Simulation summary

1. hexagonal GaAlTe2 in P-6m2, calculated at 300 K: r²SCAN+rVV10 lattice thermal conductivity 13 W/(m K), monoisotopic lattice thermal conductivity 14 W/(m K), lattice thermal conductivity including grain-boundary scattering (100 nm grains) 6.3 W/(m K), lattice thermal diffusivity α_L 10 mm²/s, isochoric volumetric heat capacity 1.26 MJ/(m³ K), anharmonic linewidth/frequency (heat-capacity-weighted, %) 0.60
2. KCu2VS4 in Ama2: r2SCAN meta-GGA vibrational contribution to the free energy at 50 K 39 meV atom⁻¹, vibrational contribution to the free energy at 100 K 35 meV atom⁻¹, vibrational contribution to the free energy at 200 K 16 meV atom⁻¹, vibrational contribution to the free energy at 298 K -12 meV atom⁻¹, vibrational contribution to the free energy at 600 K -139 meV atom⁻¹, vibrational contribution to the free energy at 1000 K -367 meV atom⁻¹
3. trigonal PrAl2Si2 in P-3m1: r2SCAN meta-GGA Drude plasma frequency 4.5 eV, root mean square electron velocity on the Fermi surface 0.70 ×10⁶ m/s, ω_log 20 meV, λ-weighted rms phonon frequency √⟨ω²⟩ 28 meV, λ⟨(ħω)²⟩ 230 meV², λ-weighted median phonon energy 20 meV
4. NiInGaF6 in P312, at 300 K: r²SCAN+U frequency below which phonons contribute 50% of κ_L in 100 nm grains 112 cm⁻¹, frequency below which phonons contribute 90% of κ_L in 100 nm grains 232 cm⁻¹
5. MgSO4 in Pnma: r2SCAN meta-GGA nearest-neighbour bond length d(S–O) 1.46 Å, nearest-neighbour bond length d(Mg–O) 1.98 Å
6. BaYAgS3 in Cmcm: r2SCAN meta-GGA formation energy -1.9 eV per atom
7. rhombohedral Cu3VSeS3 in R3m: r2SCAN meta-GGA square root of the per-axis mean-square displacement (MSD) of Cu at 298 K 0.112 Å, square root of the per-axis mean-square displacement (MSD) of V at 298 K 0.078 Å, square root of the per-axis mean-square displacement (MSD) of Se at 298 K 0.096 Å, square root of the per-axis mean-square displacement (MSD) of S at 298 K 0.096 Å
8. KCdAu3(CN)6 in P312: r2SCAN meta-GGA (remark: without LO-TO splitting) ω_max(Γ) 2232 cm⁻¹
9. delta-germanium disulfide, conduction electrons: HSE06 hybrid DFT maximum PF/τ at 300 K with a Seebeck coefficient of at least 100 μV/K in magnitude 6.1 ×10¹⁰ W/(m K² s)
10. calcite-type cobalt carbonate: r²SCAN+U and HSE06 static k value 7
11. monoclinic Cu2ZnSiSe2S2 in C2, conduction electrons: r²SCAN + spin-orbit coupling peak relaxation-time-normalized power factor at 300 K 4.5 ×10¹⁰ W/(m K² s), peak relaxation-time-normalized power factor at 600 K 17 ×10¹⁰ W/(m K² s), peak relaxation-time-normalized power factor at 900 K 37 ×10¹⁰ W/(m K² s)
12. orthorhombic SrLaAuTe2Se in Cmcm: HSE06 hybrid DFT electronic contribution to the dielectric constant 8.18, refraction index 2.86, birefringence δ 0.027, sub-gap reflectivity R 0.232, electronic polarisability 30.2 Å³ per formula unit
13. monoclinic Ba2Ta6O15(TeO3)2 in C2/m, p-type conduction: HSE06 + spin-orbit coupling absolute Seebeck coefficient S(T = 900 K) at doping level N = 1e+18 cm⁻³ 812 uV/K, absolute Seebeck coefficient S(T = 900 K) at doping level N = 1e+19 cm⁻³ 614 uV/K, absolute Seebeck coefficient S(T = 900 K) at doping level N = 1e+20 cm⁻³ 416 uV/K, absolute Seebeck coefficient S(T = 900 K) at doping level N = 1e+21 cm⁻³ 217 uV/K
14. Ba2MnTeSe2 in Pnma, at 300 K: r²SCAN+rVV10 force from third-order IFCs as % of that from second-order IFCs at classical thermal displacements 22, Γ_4ph as a percentage of Γ_total for heat-carrying phonons 7, coherence contribution to lattice thermal conductivity in percent 8
15. BiF5 in I4/m: r²SCAN+rVV10 and r²SCAN most intense Raman peak 576 cm⁻¹, percentage contribution of the strongest mode to the total integrated Raman intensity 74, absolute Raman scattering efficiency of the strongest line 550 ×10⁻⁹ per cm per sr, Raman efficiency summed over all modes 740 ×10⁻⁹ per cm per sr, average ion-clamped dielectric constant 2.61
16. orthorhombic AgInTeS4 in Imma: r²SCAN + spin-orbit coupling (remark: The undoped crystal's own electrons and holes change the coefficient by 10 μV/K or more up to 10¹⁸ per cm³ at 600 K and up to 10¹⁹ at 900 K, and the second set's often at heavier doping and lower temperature too. Those values, of which some even have their sign reversed, hang on the gap, and on giving electrons and holes the same relaxation time. r2SCAN usually makes a gap too narrow. HSE06 gives these bands a gap of 1.16 eV) conductivity-to-relaxation-time ratio (undoped, a direction, 600 K) 0.0041 ×10¹⁸ per Ω m s, conductivity-to-relaxation-time ratio (undoped, a direction, 900 K) 0.089 ×10¹⁸ per Ω m s, σ_b/τ (undoped, 600 K) 0.011 ×10¹⁸ per Ω m s, σ_b/τ (undoped, 900 K) 0.26 ×10¹⁸ per Ω m s, intrinsic σ/τ along c at 600 K 0.0042 ×10¹⁸ per Ω m s, intrinsic σ/τ along c at 900 K 0.085 ×10¹⁸ per Ω m s
17. rhombohedral Pt3Sn4 in R-3m: r2SCAN meta-GGA resistivity ρ at 300 K 13 micro-ohm cm
18. tetragonal Cs2CaF4 in I4/mmm: r2SCAN meta-GGA static k value 8
19. delta-Ho2Si2O7 in Pnma: r2SCAN meta-GGA frequency of the highest phonon mode 1078 cm⁻¹, ω_LO,max at Γ 1078 cm⁻¹, average phonon frequency 448 cm⁻¹, Θ_D from the first moment of the phonon DOS 859 K, largest frequency gap in the phonon band structure 182 cm⁻¹, ZPVE 83.2 meV atom⁻¹
20. orthorhombic sodium metasilicate (Na2SiO3) in Cmc21, calculated at 600 K: r2SCAN meta-GGA median free path ℓ of the phonons that carry heat 8.2 nm, median speed of heat-carrying phonons 3.5 km/s, median phonon scattering time for heat-carrying modes 1.9 ps
21. tetragonal zinc silicate (Zn2SiO4) in I-42d, p-type conduction: r²SCAN + spin-orbit coupling (remark: The holes are so heavy that they may hop rather than move in bands, which the calculation assumes) peak relaxation-time-normalized power factor at 300 K 23 ×10¹⁰ W/(m K² s), peak relaxation-time-normalized power factor at 600 K 27 ×10¹⁰ W/(m K² s), peak relaxation-time-normalized power factor at 900 K 27 ×10¹⁰ W/(m K² s)
22. hexagonal strontium nickelate, conduction electrons: HSE06 + spin-orbit coupling absolute Seebeck coefficient S(T = 900 K) at doping level N = 1e+18 cm⁻³ -824 uV/K, absolute Seebeck coefficient S(T = 900 K) at doping level N = 1e+19 cm⁻³ -626 uV/K, absolute Seebeck coefficient S(T = 900 K) at doping level N = 1e+20 cm⁻³ -428 uV/K, absolute Seebeck coefficient S(T = 900 K) at doping level N = 1e+21 cm⁻³ -233 uV/K
23. beta-chromium phosphate in Cmcm: r²SCAN+U Δa/a_0 in percent at a ΔV/V_0 of 1% 0.09, per cent change in b-axis length for a unit-cell volume change of 1 per cent 0.43, axial strain ε_c (%) at a volume strain of 1% 0.49
24. cubic Cs2NaSmCl6 in Fm-3m: HSE06 hybrid DFT electronic contribution to the dielectric constant 2.65, refraction index 1.63, birefringence δ 0.000, sub-gap reflectivity R 0.057, electronic polarisability 26.3 Å³ per formula unit
25. rhombohedral Ag2ZrTeO6 in R-3: r2SCAN meta-GGA square root of the per-axis mean-square displacement (MSD) of Ag at 0 K 0.043 Å, square root of the per-axis mean-square displacement (MSD) of Zr at 0 K 0.033 Å, square root of the per-axis mean-square displacement (MSD) of Te at 0 K 0.027 Å, square root of the per-axis mean-square displacement (MSD) of O at 0 K 0.059 Å
26. rhombohedral CaY2HfO6 in R3: r2SCAN meta-GGA (remark: signs depend on the cell's orientation) nonlinear optical coefficient d11 0.66 pm/V, nonlinear optical coefficient d31 0.50 pm/V, nonlinear optical coefficient d33 -0.21 pm/V, nonlinear optical coefficient d22 0.00 pm/V
27. low-temperature La2WO6, p-type conduction: r²SCAN + spin-orbit coupling (remark: The holes are so heavy that they may hop rather than move in bands, which the calculation assumes) absolute Seebeck coefficient S(T = 900 K) at doping level N = 1e+18 cm⁻³ 826 uV/K, absolute Seebeck coefficient S(T = 900 K) at doping level N = 1e+19 cm⁻³ 628 uV/K, absolute Seebeck coefficient S(T = 900 K) at doping level N = 1e+20 cm⁻³ 429 uV/K, absolute Seebeck coefficient S(T = 900 K) at doping level N = 1e+21 cm⁻³ 233 uV/K
28. BaCr2(P2O7)2 in P-1: r²SCAN+U formation energy -2.7 eV per atom
29. zircon-type samarium arsenate, conduction electrons: HSE06 hybrid DFT absolute Seebeck coefficient S(T = 600 K) at doping level N = 1e+18 cm⁻³ -482 uV/K, absolute Seebeck coefficient S(T = 600 K) at doping level N = 1e+19 cm⁻³ -287 uV/K, absolute Seebeck coefficient S(T = 600 K) at doping level N = 1e+20 cm⁻³ -117 uV/K
30. orthorhombic Ba2InTiS5 in Cmc21: r²SCAN+rVV10 frequency of the highest phonon mode 389 cm⁻¹, ω_LO,max at Γ 386 cm⁻¹, average phonon frequency 179 cm⁻¹, Θ_D from the first moment of the phonon DOS 344 K, largest frequency gap in the phonon band structure 13 cm⁻¹, ZPVE 33.4 meV atom⁻¹
31. BiScO3 in Pnma, electrons: r²SCAN + spin-orbit coupling absolute Seebeck coefficient S(T = 600 K) at doping level N = 1e+18 cm⁻³ -752 uV/K, absolute Seebeck coefficient S(T = 600 K) at doping level N = 1e+19 cm⁻³ -553 uV/K, absolute Seebeck coefficient S(T = 600 K) at doping level N = 1e+20 cm⁻³ -356 uV/K, absolute Seebeck coefficient S(T = 600 K) at doping level N = 1e+21 cm⁻³ -166 uV/K
32. orthorhombic Cs2ZnH4 in Pnma: r2SCAN meta-GGA average on-site force constant of Cs 26 N/m, average on-site force constant of Zn 166 N/m, average on-site force constant of H 56 N/m